Simulation summary

Calculations on the gas-phase dissociation MoO2ClBr → MoOClBr + O with B2GP-PLYP-D3(BJ)//ωB97X-D3(BJ) (remark: not checked against measurements) yield a bond strength (BDE, 0 K) of 6.41 eV.

Calculations on the reaction InH2F(g) → InH2(g) + F(g) with PBE0-D3(BJ)//ωB97X-D3(BJ) (remark: not checked against measurements) yield a bond strength (BDE, 0 K) of 4.93 eV.

With PBE0-D3(BJ)//ωB97X-D3(BJ), we obtain for the reaction S(O)H(g) → SH(g) + O(g) (remark: not checked against measurements) a bond strength (BDE, 0 K) of 4.24 eV.

Calculations on the gas-phase dissociation Si(NEtMe)(OMe)3 → Si(OMe)3 + NEtMe with r2SCAN-D4//ωB97X-D3(BJ) (remark: not checked against measurements) yield a bond strength (BDE, 0 K) of 3.97 eV.

With PBE0-D3(BJ)//ωB97X-D3(BJ), we obtain for the gas-phase dissociation Ge(O)Me → GeMe + O (remark: not checked against measurements) a bond strength (BDE, 0 K) of 4.56 eV.

With CCSD(T)//ωB97X-D3(BJ), we obtain for the gas-phase dissociation ZnH(SMe) → ZnH + SMe (remark: not checked against measurements) a bond strength (BDE, 0 K) of 3.46 eV.

With ωB97M-V//ωB97X-D3(BJ), we obtain for the gas-phase dissociation GeH3(NCO) → GeH3 + NCO (remark: not checked against measurements) a bond strength (BDE, 0 K) of 4.13 eV.

With r2SCAN-D4//ωB97X-D3(BJ), we obtain for the reaction TiCl2(OH)2(g) → TiCl(OH)2(g) + Cl(g) (remark: not checked against measurements) a bond strength (BDE, 0 K) of 4.36 eV.

With ωB97M-V//ωB97X-D3(BJ), we obtain for homolytic cleavage of the Ag–O bond in gaseous AgO (remark: not checked against measurements) a bond strength (BDE, 0 K) of 2.10 eV.

With B2GP-PLYP-D3(BJ)//ωB97X-D3(BJ), we obtain for the reaction BiF3(g) → BiF2(g) + F(g) (remark: not checked against measurements) a bond strength (BDE, 0 K) of 4.38 eV.

Calculations on the reaction GaF3(CO)(g) → GaF2(CO)(g) + F(g) with PBE0-D3(BJ)//ωB97X-D3(BJ) (remark: not checked against measurements) yield a bond strength (BDE, 0 K) of 5.25 eV.

Calculations on the gas-phase dissociation InCl2(NMe3) → InCl2 + NMe3 with ωB97M-V//ωB97X-D3(BJ) (remark: not checked against measurements) yield a bond strength (BDE, 0 K) of 1.16 eV.

Calculations on the reaction CH2FBr(g) → CH2F(g) + Br(g) with r2SCAN-D4//ωB97X-D3(BJ) (remark: not checked against measurements) yield a bond strength (BDE, 0 K) of 2.85 eV.

Calculations on the gas-phase dissociation MoCp(allyl)(CO)2 → Mo(allyl)(CO)2 + Cp with PBE0-D3(BJ)//ωB97X-D3(BJ) (remark: not checked against measurements; a ground state's spin is unsure) yield a bond strength (BDE, 0 K) of 4.75 eV.

Calculations on the gas-phase dissociation i-C3F7I → i-C3F7 + I (parent molecule: heptafluoro-2-iodopropane) with r2SCAN-D4//ωB97X-D3(BJ) (remark: not checked against measurements) yield a bond strength (BDE, 0 K) of 1.98 eV.

Calculations on the gas-phase dissociation ZrCpCl → ZrCl + Cp with PBE0-D3(BJ)//ωB97X-D3(BJ) (remark: not checked against measurements; a ground state's spin is unsure) yield a bond strength (BDE, 0 K) of 4.91 eV.

With B2GP-PLYP-D3(BJ)//ωB97X-D3(BJ), we obtain for the reaction HCOF(g) → HCO(g) + F(g) (remark: not checked against measurements) a bond strength (BDE, 0 K) of 5.05 eV.

With B2GP-PLYP-D3(BJ)//ωB97X-D3(BJ), we obtain for the gas-phase dissociation TiF4(NH3) → TiF4 + NH3 (remark: not checked against measurements) a bond strength (BDE, 0 K) of 0.77 eV.

With r2SCAN-D4//ωB97X-D3(BJ), we obtain for the gas-phase dissociation GaCl(OiPr) → GaCl + OiPr (remark: not checked against measurements) a bond strength (BDE, 0 K) of 1.62 eV.

With PBE0-D3(BJ)//ωB97X-D3(BJ), we obtain for the gas-phase dissociation NbCl3 → NbCl2 + Cl (remark: not checked against measurements) a bond strength (BDE, 0 K) of 4.29 eV.

With ωB97M-V//ωB97X-D3(BJ), we obtain for the gas-phase dissociation MoO2(OMe)2 → MoO2(OMe) + OCH3 (remark: not checked against measurements) a bond strength (BDE, 0 K) of 4.02 eV.

Calculations on the gas-phase dissociation RhCp(CO)(PMe3) → Rh(CO)(PMe3) + Cp with ωB97M-V//ωB97X-D3(BJ) (remark: not checked against measurements) yield a bond strength (BDE, 0 K) of 3.60 eV.

Calculations on RuCl2(NH2) → RuCl2 + NH2 (gas phase) with B2GP-PLYP-D3(BJ)//ωB97X-D3(BJ) (remark: not checked against measurements) yield a bond strength (BDE, 0 K) of 2.31 eV.

Calculations on the gas-phase dissociation As(OMe)2 → As(OMe) + OCH3 with ωB97M-V//ωB97X-D3(BJ) (remark: not checked against measurements) yield a bond strength (BDE, 0 K) of 3.01 eV.

Calculations on SeH(SiH3) → SeH + SiH3 (gas phase) with ωB97M-V//ωB97X-D3(BJ) (remark: not checked against measurements) yield a bond strength (BDE, 0 K) of 3.21 eV.

Calculations on the gas-phase dissociation RhMe(CO)2 → Rh(CO)2 + CH3 with CCSD(T)//ωB97X-D3(BJ) (remark: not checked against measurements) yield a bond strength (BDE, 0 K) of 2.36 eV.

With B2GP-PLYP-D3(BJ)//ωB97X-D3(BJ), we obtain for the gas-phase dissociation Mo(C2Me2)(CO)4 → Mo(C2Me2)(CO)3 + CO (C2Me2: 2-butyne) (remark: not checked against measurements) a bond strength (BDE, 0 K) of 1.77 eV.

With PBE0-D3(BJ)//ωB97X-D3(BJ), we obtain for the gas-phase dissociation NEt2 → CH3CH2NCH2 + CH3 (parent molecule: diethylaminyl radical) (remark: not checked against measurements) a bond strength (BDE, 0 K) of 1.18 eV.

Calculations on the reaction InFCl(g) → InF(g) + Cl(g) with ωB97M-V//ωB97X-D3(BJ) (remark: not checked against measurements) yield a bond strength (BDE, 0 K) of 1.74 eV.

Calculations on the reaction CrOBr2(g) → CrOBr(g) + Br(g) with r2SCAN-D4//ωB97X-D3(BJ) (remark: not checked against measurements) yield a bond strength (BDE, 0 K) of 3.27 eV.

Calculations on Co(SiH3)(CO)2 → Co(CO)2 + SiH3 (gas phase) with r2SCAN-D4//ωB97X-D3(BJ) (remark: not checked against measurements; the double hybrid and the other functionals disagree; a ground state's spin is unsure) yield a bond strength (BDE, 0 K) of 1.80 eV.

With PBE0-D3(BJ)//ωB97X-D3(BJ), we obtain for the gas-phase dissociation LaCp3 → LaCp2 + Cp (remark: not checked against measurements) a bond strength (BDE, 0 K) of 4.09 eV.